| compound | system | theory | Ag effective coordination number | mean bond length of silver atoms [Å] | Zr effective coordination number | mean bond length of zirconium atoms [Å] | O effective coordination number | mean bond length of oxygen atoms [Å] |
|---|---|---|---|---|---|---|---|---|
| Ag-doped monoclinic ZrO₂ (P21/c) with Ag on 6.25% of cation sites and charge-compensating vacancies on 4.69% of O sites | no applied stress, one SQS realization with cell contents Zr₃₀Ag₂O₆₁ | r²SCAN+rVV10 | 3.6 | 2.266 | 6.5 | 2.132 | 3.3 | 2.135 |